First-principles data

According to r2SCAN, an O atom (bonded to 1 In and 3 Zn; 2.74 Å from the defect) at an O vacancy holding two H (charge 0; as two H on metals; the missing O was bonded to 1 In and 3 Zn; nearest metals Zn at 1.9 Å, Zn at 2.1 Å, Zn at 2.2 Å, In at 2.3 Å and Zn at 3.0 Å) in amorphous In-Zn oxide (In:Zn = 1:3) (remark: not checked against measurements; a learned potential made the glass; with the core hole its sign may differ) has an initial-state ΔBE(O 1s) vs. the O mean in the defect-free film of 0.20 eV and an initial-state O 1s core-level binding energy shift relative to the same atom in the defect-free structure of -0.02 eV.

At the r2SCAN-D4//ωB97X-D3(BJ) level, the gas-phase ion-pair formation e⁻ + ZrCp(NMe2)3 → Zr(NMe2)3⁺ + Cp⁻ + e⁻ (remark: not checked against measurements) shows a thermodynamic energy threshold E$_{thr}$ at 0 K of 7.33 eV.

According to harmonic transition-state theory on RPBE//rev-vdW-DF2, bond cleavage in SiCl$_{3}$N(CH$_{3}$)$_{2}$* yielding N(CH$_{3}$)$_{2}$* and SiCl$_{3}$* on a hexagonal MoSi$_{2}$(10-11) surface terminated by Si atoms has a common logarithm of the rate constant of the back reaction in s⁻¹ per site, at 300 °C and unit coverages of -3.8 and a log10 of the reaction probability per gas-surface collision at 300 °C of -23.6.

At the RPBE-D3//r2SCAN+rVV10 level, trisilylamine adsorbed on bare β-Ga2O3(010) (coverage 0.73 per nm², intact) (remark: not checked against measurements; the surface is metastable, as it has a lower form; at best metastable, as a reacted form is lower in r2SCAN+rVV10) shows an adsorption energy (negative if bound) of -1.41 eV.

According to r2SCAN with semicore states, a Zn atom (bonded to 4 O at 1.94 to 2.02 Å) in non-crystalline In–Ga–Zn oxide with [In]:[Ga]:[Zn] = 2:1:1 (undefected host, quenched structure no. 6) (remark: such values missed their lab check; a learned potential made the glass) has a ⁶⁷Zn quadrupolar coupling constant C_Q of -15.8 MHz.

According to r2SCAN+rVV10//rev-vdW-DF2, the reaction Ni(CO)* → Ni* + CO* on Ni/Si-terminated NiSi(111) precovered with 13.0 Si per nm² (slab cell with a surface area of 1.16 nm²) (remark: the same calculation in rev-vdW-DF2 missed its lab check on clean surfaces' barriers; only an estimate, as no saddle converged) has an E$_{TS}$ − E$_{IS}$, with the adsorbed reactant as initial state of 1.61 eV, a reverse activation energy relative to the separately adsorbed products of 0.49 eV and a transition-state destabilization relative to the clean surface, both energies referenced to the gas (positive = less stable) of 0.98 eV.

At the HSE06 on r2SCAN geometries level, an O atom (neighbours Ga at 2.02 Å (which has 5 O), In at 2.05 Å (4 O), In at 2.10 Å (5 O); 2.67 Å from the defect) at an O vacancy (charge +1; the missing O was bonded to 4 In; nearest metals In at 1.9 Å, In at 2.1 Å, In at 2.3 Å, In at 2.5 Å and Ga at 3.4 Å) in a-InGaO (In:Ga = 2:1) (remark: not checked against measurements; a learned potential made the glass; it may ionize in a larger cell; this form is never the stable one in HSE06) shows an isotropic hyperfine interaction constant of the ¹⁷O nucleus of -60.5 MHz, a smallest-magnitude principal value of the ¹⁷O hyperfine tensor of -46.1 MHz, a ¹⁷O hyperfine coupling A$_{yy}$ (intermediate-magnitude principal value) of -46.3 MHz and a largest-magnitude principal value of the ¹⁷O hyperfine tensor of -89.2 MHz.

At the r2SCAN-D4//ωB97X-D3(BJ) level, the reaction RuHCl$_{2}$(g) → RuHCl(g) + Cl(g) (remark: not checked against measurements; a ground state's spin is unsure) shows a bond dissociation energy at 0 K of 4.10 eV.

According to r2SCAN+rVV10, a C atom (bonded to H, C and N; one of 2 alike) of intact adsorbed imidazole on a-SiO$_{2}$ with F coverage of 4.1 nm⁻² (surface coverage 0.69 nm⁻²) (remark: one small patch, and a learned potential made the glass; the surface is metastable, as it has a lower form) has a bonded C–H distance of 1.07 Å, a bonded C–C distance of 1.36 Å, a bonded C–N distance of 1.38 Å and a height h above the top non-H atom of the adsorbate-free slab of -1.0 Å.

According to r2SCAN, interstitial F at the metastable form of the Σ5 (310)[001] symmetric tilt grain boundary in θ-CuAl2 (most stable site, one solute atom per 0.91 nm²) has a shortest F–Al interatomic distance involving the solute of 1.79 Å and a fluorine solute atomic volume from Voronoi analysis of 15.4 Å³.

According to BEEF-vdW on rev-vdW-DF2 geometries, an ordered monolayer of the thiol C12H10S (R-SH → RS* + ½ H2, R = biphenyl-4-yl) on bare (111)-oriented platinum surface (coverage 3.75 molecules nm⁻², 1 per surface cell) (remark: not checked against measurements) has a grafting energy per molecule from the vapour onto the ungrafted surface (favourable when negative) of -1.33 eV and a work function Φ of the uncoated substrate of 5.91 eV.

At the r2SCAN+rVV10 level, the reaction Te (adatom) + Sb (top layer) → Te (top layer) + Sb (adatom) (an adatom's exchange into the top layer) on clean (110) face of GaSb (in-plane supercell area 1.58 nm²) (remark: a structure isn't fully relaxed; its electronic state is in doubt) shows a zero-point correction to the activation barrier (from an intermediate) of -0.01 eV.